compound; system; theory; remark; q_Bader(Ti, reacting atom) at the TS [e]; q_Bader(O, reacting atom) at the TS [e]; q_Bader(C, reacting atom) at the TS [e]; q_Bader(F, reacting atom) at the TS [e]
unmodified anatase TiO₂(001); etch step COF2(g) → COF (on 1 O and 1 Ti) + F (on 1 Ti) (COF2 breaking its C-F bond), 1.28 nm² cell; r2SCAN+rVV10; "the saddle covers only a later part of the step; the surface is metastable, as it has a lower form"; 2.35; -1.26; 2.35; -0.63